Computed values

compound & symmetry & system & method & result \\
\hline
FeB-type titanium monosilicide & #62 & (010) surface, film 3.6 angstroms in thickness & PET-OMat-S (machine-learned potential) & surface energy γ 1.90 J/m2 \\
Zn$_3$Si$_2$GeN$_6$ & #157 & (10-10) surface, film 4.7 angstroms in thickness & LDA & ionization potential (IP) 6.04 eV \\